A free-standing 0.69 nm thick (100) film of Ni [Fm-3m] (4 atomic layers) was studied in r2SCAN on rescaled PBEsol geometries (remark: not checked against measurements), where its excess energy over the bulk crystal (0 K) equals 0.478 eV/atom and its excess energy per nominal surface area (0 K) equals 2.53 J/m².
A freestanding 0.69 nm (111) film of cubic AuAl2 [Fm-3m, no. 225] (6 atomic layers, both faces Al-terminated and cut 0.87 Å above the next Au layer) was studied in PBEsol on rescaled r2SCAN geometries (remark: not checked against measurements), where its excess energy over the bulk crystal (0 K) equals 0.386 eV/atom and its excess energy per nominal surface area (0 K) equals 1.19 J/m².
A freestanding 1.11 nm (10-10) film of trigonal Ni2Al3 [P-3m1, no. 164] (10 atomic layers, both faces Al-terminated) was studied in RPBE on rescaled r2SCAN geometries (remark: not checked against measurements), where its excess energy over the bulk crystal (0 K, surplus atoms referred to Al metal) equals 0.212 eV/atom and its excess energy per nominal surface area (0 K, surplus atoms referred to Al metal) equals 1.35 J/m².
Within PBEsol on rescaled r2SCAN geometries, a freestanding 1.43 nm (001) film of tetragonal Ru2Al3 [I4/mmm, no. 139] (10 atomic layers, both faces Al-terminated and cut 1.26 Å above the next Ru layer) (remark: not checked against measurements) is found to have an excess energy over the bulk crystal (0 K) of 0.169 eV/atom and an excess energy per nominal surface area (0 K) of 1.43 J/m².
Within DFT-r2SCAN, a free-standing 1.82 nm thick (111) film of OsAl [Pm-3m] (21 atomic layers, both faces Al-terminated) (remark: not checked against measurements) is found to have an excess energy over the bulk crystal (0 K, surplus atoms referred to Al metal) of 0.206 eV/atom and an excess energy per nominal surface area (0 K, surplus atoms referred to Al metal) of 2.22 J/m².
A freestanding 0.49 nm (0001) film of trigonal Ta2N [P-3m1, no. 164] (3 atomic layers, both faces Ta-terminated and cut 1.26 Å above the next N layer) was studied in PBEsol on rescaled r2SCAN geometries (remark: not checked against measurements), where its excess energy over the bulk crystal (0 K) equals 1.085 eV/atom and its excess energy per nominal surface area (0 K) equals 3.21 J/m².
A free-standing 1.17 nm thick (111) film of HfN [Fm-3m] (9 atomic layers, both faces Hf-terminated) was studied in RPBE on rescaled r2SCAN geometries (remark: not checked against measurements), where its excess energy over the bulk crystal (0 K, surplus atoms referred to Hf metal) equals 0.228 eV/atom and its excess energy per nominal surface area (0 K, surplus atoms referred to Hf metal) equals 1.83 J/m².
Within DFT-r2SCAN, a freestanding [001]-oriented nanowire, 0.49 nm in diameter, of orthorhombic Cu3Al [Pmmn, no. 59] (with the a axis shorter than b, 7 atoms per repeat, as Al2Cu5) (remark: not checked against measurements; partly reconstructed from the ideal cut; magnetic here, unlike the bulk, perhaps spuriously) is found to have an excess energy over the bulk crystal (0 K, surplus atoms referred to Al metal) of 1.211 eV/atom and an excess energy per nominal surface area (0 K, surplus atoms referred to Al metal) of 1.97 J/m².
A freestanding [100]-oriented nanowire, 1.15 nm in diameter, of tetragonal Al3Zr [I4/mmm, no. 139] (D023 structure, 24 atoms per repeat, as Al18Zr6) was studied in RPBE on rescaled r2SCAN geometries (remark: not checked against measurements), where its excess energy over the bulk crystal (0 K) equals 0.653 eV/atom and its excess energy per nominal surface area (0 K) equals 1.71 J/m².